When a nearest-neighbor C_O–Cu_i pair in baddeleyite-type HfO2 (charge 0, spin 1/2, on the O site with 4 Hf at a mean 2.20 Å, about C1 symmetry, nucleus: O with 3 Hf at 2.05 to 2.14 Å, 2.9 Å from the atom with the most spin) is calculated with r2SCAN on HSE06 geometries, the ¹⁷O CQ is 0.61 MHz and the net spin within the atom's Voronoi cell is 0.027 electrons. We ran r2SCAN on H-doped α-Ga2O3 (space group R-3c), 1.04% H on the O sublattice, 6.5×10²⁰ cm⁻³ (periodically doped with neutral impurities, r2SCAN cell parameters from before doping) (remark: not checked against measurements) and found that its average linear lattice strain if the cell were allowed to relax is 0.140 %, its c-axis strain εc for an unconstrained cell is 0.122 %, its lattice strain perpendicular to the c axis upon cell relaxation is 0.149 %, its lattice strain Δa/a0 normalised by the number of dopant atoms per unit volume is 2.16 Å³ and its calculated strain-only band gap change ΔEg on doping is -0.047 eV. We ran PBE0-D3(BJ)/SMD//B3LYP-D4 with no outer waters on the aqueous conversion of [Pb(C3H2O4)(OH)(H2O)2]⁻ (distorted seesaw, singlet, ligand bound by 1 carboxyl O) to [Pb(C3H2O4)(OH)(H2O)]⁻ (trigonal pyramidal, singlet, ligand bound by 1 carboxyl O) (balanced by liquid water; ligand, in any protonation state: malonate) (remark: not checked against measurements) and found that its ΔG° at 25 °C is -0.8 kJ mol⁻¹. When the encounter complex for gas-phase conversion of TaF5 and Ga(CH3)3 into Ta(CH3)F4 and Ga(CH3)2F by ligand exchange (singlet spin state) is calculated with PW6B95-D3(BJ)//ωB97X-D3(BJ) (remark: not checked against measurements), the relative enthalpy at 298 K (vs. separated reactants) is -28.8 kJ mol⁻¹. We ran DD-PBE0 on HSE06 geometries on a nearest-neighbor Si_Zr–Sr_Zr pair in monoclinic O2Zr [P2_1/c] (charge -1, spin 1/2, about C1 symmetry, nucleus: Zr with 7 O at 2.03 to 2.24 Å, 2.21 Å from the atom with the most spin) (remark: this charge is never the stable one; the isotropic part is numerically unsure by about 3 MHz; the isotropic part lacks core polarization) and found that its a_iso(⁹¹Zr) is 7.08 MHz. We ran PBEsol + defect scattering theory on a nearest-neighbor N_i–v_Al pair in Al3V [I4/mmm] (vacant Al 2b site, D0_22 (TiAl3-type) lattice) (remark: not checked against measurements; only the initial slope, as a whole at.% may add far less; may not be converged with the cell's size) and found that its orientationally averaged specific residual resistivity (dilute limit) is 55.9 μΩ cm per at.%. When an O atom (bonded to 1 In, 1 Ga and 2 Zn; 3.17 Å from the defect) at an O vacancy with one H 4.2 Å away (charge -1; as H on metal; the missing O was bonded to 2 In and 1 Zn; the metals nearest to the vacant site are In at 1.6 Å, In at 1.8 Å, Zn at 2.2 Å, Zn at 2.6 Å and In at 3.4 Å) in underdense amorphous InGaZnO4 of density 5.24 g/cm³ is calculated with LAK on r2SCAN geometries (remark: such values missed their lab check; a learned potential made the glass; metals trap two of the electrons, and in HSE06 such forms are almost never as stable as charge +1), the ¹⁷O C_Q is 2.96 MHz. We ran r2SCAN on F-43m CdTe containing 4.5×10²⁰ cm⁻³ of Li_Cd defects (3.12% of Cd sites) (periodically repeated neutral impurity, at the pure host's r2SCAN+rVV10 lattice constants, SOC not included) (remark: not checked against measurements) and found that its E_VBM − EF (pristine host, rigid bands, equal hole concentration) is 0.126 eV and its rigid-band density of states at the Fermi level of the undoped host at the same hole concentration is 5.4e+21 per eV per cm³. When an O atom (bonded to 3 In; 2.91 Å from the defect) at interstitial H (charge -1; as H on metal; nearest metals Zn at 1.7 Å, In at 1.9 Å, In at 2.7 Å, In at 3.1 Å and In at 3.2 Å) in amorphous In-Zn oxide (In:Zn = 2:1) is calculated with HSE06 on r2SCAN geometries (remark: such values missed their lab check; a learned potential made the glass; usually not the lowest form at this charge), the ¹⁷O C_Q is 4.52 MHz. When a Mn_Mo center in CMo [P-6m2] (chemical-potential range limited by precipitation of the pure elements or by vacancies forming spontaneously, without other compounds as competing phases) is calculated with r2SCAN (remark: not checked against measurements), the Mn impurity formation energy in the Mo-rich limit, referenced to bulk Mn is 1.49 eV and the Mn impurity formation energy in the C-rich limit, referenced to bulk Mn is 1.06 eV. We ran PBEsol on the band of the skeletal bend at C bonded to O and W (mixed with the skeletal bend at W bonded to five C and four Ru; the higher in wavenumber of 2 such; 5 modes per cell) at the reacting site before the step W(CO)5* → W(CO)4* + CO* (earlier: W(CO)6 dissociates at its bond to CO) on bare (0001)-oriented Ru (cell area 1.0 nm²) (remark: not checked against measurements) and found that its out-of-plane IR intensity per cell is 16 km/mol. When an O atom (bonded to 1 Ga and 3 Zn; 2.75 Å from the defect) at an O vacancy holding one H (charge -1; as H on metal; the missing O was bonded to 4 Zn; nearest metals Zn at 1.8 Å, Zn at 1.8 Å, Zn at 2.0 Å, Zn at 2.2 Å and Ga at 3.1 Å) in gallium zinc oxide (amorphous, 1 Ga per 2 Zn) is calculated with HSE06 on r2SCAN geometries (remark: such values missed their lab check; a learned potential made the glass; it may ionize in a larger cell; metals trap two of the electrons, and in HSE06 such forms are almost never as stable as charge +1), the ¹⁷O C_Q is -3.10 MHz. When vanadium diffusing by the vacancy mechanism in NTa2 [P-31m] (Ta-site species + V_Ta pair, chemical-potential range cut off by elemental precipitation or spontaneous vacancies, stability against other compounds not imposed) is calculated with RPBE on r2SCAN geometries (remark: the same calculation in r2SCAN missed its lab check; diffusion in real samples may be far faster), the diffusion activation energy at the equilibrium vacancy concentration under Ta-rich conditions is 5.47 eV and the diffusion activation energy at the equilibrium vacancy concentration under N-rich conditions is 4.29 eV. We ran r2SCAN+rVV10 on r2SCAN geometries on an extra Mn atom in amorphous Si2N2O (charge +1, mean over cells) (remark: not checked against measurements; a learned potential made the glass; the guest binds to a flaw of the glass in some cells; may be too low, as a lower state was found; a lower path may be missing) and found that its migration barrier over 10 Å from the lowest-energy site is 2.06 eV. We ran PBEsol on a 4-atom Nb cluster on bare Ge(100), with buckled dimers (p(2×2)) (lowest form found, unreacted with the surface) (remark: the same calculation in r2SCAN+rVV10 missed its lab check; may include a change of the surface itself; an atom lies within the surface; the flat form isn't level) and found that its −E_form per atom of the adsorbed cluster, relative to isolated adatoms (positive = stable) is 0.39 eV. We ran optB86b-vdW on r2SCAN geometries on Mn migration by the vacancy mechanism in Ta2AlC [P63/mmc] (on Al's site, paired with a vacancy of Al) (remark: not checked against measurements) and found that its solute–vacancy binding energy (positive = attractive) is -0.11 eV. When interstitial H near the Al2O3/Si(001) interface (0.8 Å into the Si from interface 1, the upper (001) face of Si against Al2O3, bonded to 1 O at charge +1, bonded to 1 Si at charge -1) is calculated with r2SCAN (remark: one site in one model; one charge is only metastable; its depth differs with its charge; the same calculation in HSE06 missed its lab check), the Et − Ev (+1/0), Si is 1.37 eV. We ran r2SCAN molecular dynamics on the recoil ejection of WCl2 from the surface of initially clean W(110) surface with Cl at a coverage of 4.7 × 10¹⁴ cm⁻² (kick along the outward normal to the group WCl2 as a whole with ligands that it shared with its neighbours, which has 10 W-W and 4 Cl-W bonds to the surface and whose W lies 1.83 Å below the highest atom, 0.85 nm² cell at 0 K) (remark: not checked against measurements) and found that its outward E_kin of WCl2 after escape (estimate for 17.45 eV recoil) is 5.72 eV. We ran ωB97X-D3(BJ) on the protolytic elimination of HCl from TaCl4I + HI to form TaCl3I2 in the gas phase and found that its S(products) − S(reactants) at 298 K and 1 bar is -3.4 J/(mol K) and its ΔZPE_rxn is 1.9 kJ mol⁻¹. We ran ωB97M-V//ωB97X-D3(BJ) on the gas-phase protolysis Ru(Me-amd)2(CO)2 + N2H4 → Ru(Me-amd)(NH2NH)(CO)2 + HMe-amd (HMe-amd: N,N'-dimethylacetamidine, Me-amd: N,N'-dimethylacetamidinate) (remark: this method missed its lab check on activation energies; the saddle lies below the separated products) and found that its activation enthalpy at 298 K relative to the separated reactants on the singlet surface is -21.3 kJ mol⁻¹. We ran r2SCAN on cleavage fracture on (100) planes in Al2MgO4 [Fd-3m] (spinel-type, cut at an interplanar gap of 0.90 Å giving O and Mg terminations on the two faces) and found that its unrelaxed E_sep (opening δ = 1.4 Å) is 3.603 J/m^2, its unrelaxed E_sep (opening δ = 1.9 Å) is 4.407 J/m^2, its unrelaxed E_sep (opening δ = 2.6 Å) is 5.149 J/m^2 and its unrelaxed E_sep (opening δ = 3.6 Å) is 5.524 J/m^2. When an As_Al center in α-Al2O3 [R-3c] (M_tot = 0 μ_B at q = +2, M_tot = 1 μ_B at q = +1) is calculated with DD-r2SCAN + one-dimensional multiphonon theory with HSE06 coupling (remark: one charge is never the lowest (negative U); from an extrapolated curve; other routes probably dominate; such values missed their lab check badly, and real capture can be far faster), the electron capture cross section by direct multiphonon emission at 300 K for the defect in charge state +2 is 1.5e-18 cm². When an In atom (bonded to 5 O; to 6 O without the defect; 2.77 Å from the defect) at interstitial H (charge -1; as a hydroxyl; nearest metals In at 2.6 Å, In at 2.7 Å, In at 2.7 Å, In at 2.8 Å and In at 2.9 Å) in In2O3 (amorphous) is calculated with r2SCAN (remark: not checked against measurements; a learned potential made the glass; it may ionize in a larger cell; metals trap two of the electrons, and in HSE06 such forms are almost never as stable as charge +1; includes a lasting rearrangement of the glass; without the cell's charged background, about 0.2 eV higher per unit of positive charge; with the core hole its sign may differ), the initial-state contribution to the In 1s binding energy shift from the average over In atoms in the defect-free film is 0.05 eV and the initial-state In 1s core-level shift (CLS) from the same atom's binding energy in the pristine structure is -0.02 eV. When Si on Al's site in InAlP2 [P-4m2] is calculated with HSE06 + a hydrogenic model with r2SCAN's band mass (remark: this method missed its lab check), the transition level ε(+/0) measured from the VBM is 2.22 eV and the transition level ε(+/0) measured down from the CBM is 0.05 eV.